Crystal; Symmetry; System; Functional; Remark; Ionization energy [eV]; experiment
MnSe2O5(110) slab; C2/c, No. 15; terminated by Se over O, from the bulk band edges; r²SCAN+U; -; 5.31; -
Ga6Sr5O14(010) slab; P21/c, No. 14; terminated by a half layer of Sr2Ga2O4 over O, from the bulk band edges; HSE06; -; 6.61; -
IrVGe(311) slab; F-43m, No. 216; terminated by V over Ge, from the bulk band edges; HSE06; -; 5.07; -
MnPO4; Pnma; (110) surface, ending in O over O and P, from the bulk band edges; r²SCAN+U; -; 8.94; -
rock-salt CrN(311) slab; -; terminated by a half layer of N over Cr, from the bulk band edges; r2SCAN; -; 4.95; -
C16H14FeN6S4(10-1) slab; P-1, No. 2; terminated by S over S (out of CS), C (out of CS), H, C and H3N, from the bulk band edges; r²SCAN+rVV10; -; 5.05; -
CaFe2Sb2(PO4)6; R-3; (0001) surface, ending in Fe over 3 O, from the bulk band edges; HSE06; -; 9.31; -
hexagonal NiSe(10-10) slab; P63/mmc, No. 194; terminated by Se over 2 Ni, from the bulk band edges; r2SCAN; -; 5.57; -
NiYSb(110) slab; F-43m, No. 216; terminated by NiYSb over NiYSb, from the bulk band edges; HSE06; -; 3.67; -
AlGa3Cu4Se8(10-1) slab; P1, No. 1; terminated by Cu2GaAlSe4 over Cu2Ga2Se4, from the bulk band edges; HSE06; -; 5.74; -
GaIn2Cu3Se6(001) slab; C2, No. 5; terminated by CuInSe2 over CuSe, from the bulk band edges; r2SCAN; -; 5.05; -
SmCsS2(0001) slab; R-3m, No. 166; terminated by a half layer of Cs over S, from the bulk band edges; HSE06; 4f levels left out; 2.44; -
Ta7BiO19(0001) slab; P-6c2, No. 188; terminated by a half layer of O over O, from the bulk band edges; HSE06; -; 10.18; -
BeCdTe2(100) slab; Pmc21, No. 26; terminated by CdTe over BeTe, from the bulk band edges; HSE06; -; 5.21; -
Ru7Ba2O18(010) slab; P-1, No. 2; terminated by a half layer of RuO2 over O, from the bulk band edges; r2SCAN; -; 5.58; -
Ba3MnSb2O9; C2/c; (021) surface, ending in BaO over half a plane of Mn and Ba2O6, from the bulk band edges; r²SCAN+U; -; 3.37; -
CdK4Cl6(01-12) slab; R-3c, No. 167; terminated by Cl over K, from the bulk band edges; r²SCAN+rVV10; -; 7.83; -
Sn2TiO6(110) slab; P42/mnm, No. 136; terminated by 3 O over Ti2Sn4O6, from the bulk band edges; HSE06; -; 8.73; -
chalcopyrite GaCuTe2(101) slab; -; terminated by Cu over Te, from the bulk band edges; r²SCAN+rVV10; -; 4.74; -
ScAsO4(001) slab; Cmcm, No. 63; terminated by a half layer of Sc over O, from the bulk band edges; r2SCAN; -; 6.08; -
orthorhombic SiSe2; Ibam; (010) surface, ending in Se over Si, from the bulk band edges; HSE06; -; 6.23; -
Bi6SiTe10(0001) slab; R-3m, No. 166; terminated by Te over Bi, Te, Bi, Te, Te, Bi, Te and Si, from the bulk band edges; r²SCAN+rVV10; -; 5.09; -
NaCl-type NaBr(100) slab; -; terminated by NaBr over NaBr, from the bulk band edges; r²SCAN+rVV10; -; 6.58; -
Ge8Te7Se; R3m; (11-20) surface, ending in half a plane of Ge2Te4 over Ge, from the bulk band edges; HSE06; -; 4.65; -
scheelite-type HfGeO4(101) slab; -; terminated by HfO over O, from the bulk band edges; HSE06; -; 7.69; -
cubic V2HfO7(100) slab; Pa-3, No. 205; terminated by O over V, from the bulk band edges; HSE06; -; 10.05; -
SiO2(21-30) slab; P6322, No. 182; terminated by O over Si2O, O and O, from the bulk band edges; HSE06; -; 10.68; SiO2 (amorphous): ionisation energy = 9.4 eV
Cu3PSe2S2(100) slab; Pmn21, No. 31; terminated by a half layer of Cu over S, from the bulk band edges; r2SCAN; -; 5.61; -
BaCaO4(1-10) slab; P-1, No. 2; terminated by O over BaCaO2, from the bulk band edges; r2SCAN; -; 3.85; -
ZnMn2F6; P42/mnm; (001) surface, ending in MnF2 over MnF2, from the bulk band edges; r²SCAN+U; -; 5.69; -
TlBe2BO3F2(01-12) slab; R32, No. 155; terminated by F over Be, from the bulk band edges; r2SCAN; -; 6.34; -
α-KHF2(101) slab; -; terminated by a half layer of K over F, from the bulk band edges; HSE06; -; 8.76; -